Calculated properties

[r2SCAN] amorphous InGaZnO4, Zn atom (bonded to 4 O; 3.78 Å from the defect) at interstitial H (charge -1; as H on metal; nearest metals Zn at 1.7 Å, Ga at 1.8 Å, Zn at 2.7 Å, Ga at 2.9 Å and Zn at 3.0 Å) (remark: not checked against measurements; a learned potential made the glass; usually not the lowest form at this charge; without the cell's charged background, about 0.2 eV higher per unit of positive charge; with the core hole its sign may differ): ΔE_B(Zn 1s, initial state) with respect to the pristine-film Zn average = 0.26 eV, initial-state Zn 1s core-level binding energy shift relative to the same atom in the defect-free structure = 0.03 eV